First-principles data

crystal  symmetry  case  method  result
Bi<sub>2</sub>Ba<sub>5</sub>O<sub>2</sub>  P4/mmm  neutral barium vacancy (14-fold site), 36-atom cell, from the pure elements  SevenNet-l3i5 (machine-learned potential)  ΔE<sub>f</sub> 2.61 eV
CoHfSi<sub>2</sub> (001)  Cmcm  3.9 Å film  PET-OMat-S (machine-learned potential)  surface formation energy 1.51 J/m²
β-indium(II) selenide  -  cadmium on the selenium site, 1 in 16  r²SCAN+D3(BJ)  lattice parameter a 4.035 Å; unit-cell edge length c 16.77 Å; average distance from the impurity site to the 3 nearest atoms 2.903 Å; per-atom volume change ΔV/V<sub>0</sub> -0.877 %
SnNi<sub>2</sub>  P6<sub>3</sub>/mmc  -  MACE-MPA-0 (machine-learned potential)  volume per atom 14.0 Å³/atom